Calculated properties

Hg2Zn5S6Te (R3m, No. 160), +2% biaxial strain in the (0001) plane, other dimensions held by PBEsol → mean NN distance 2.402 Å, smallest first-neighbour distance of zinc 2.308 Å, maximum first-shell bond length around zinc 2.648 Å
MgCd2S2Se (P3m1, No. 156), on the lattice of MgZn2S2Se by PBEsol → mean NN distance 2.379 Å, Cd-site bond length averaged over the 4 nearest neighbours 2.436 Å